Computed values

According to HSE06 on r²SCAN geometries, an O atom (bonded to 2 In and 2 Zn at 2.03 to 2.32 Å) in amorphous In-Ga-Zn oxide (In:Ga:Zn = 5:1:3) (defect-free, quenched sample 5) (remark: such values missed their lab check; a learned potential made the glass) has a ¹⁷O quadrupole coupling constant (C_Q) of 4.48 MHz.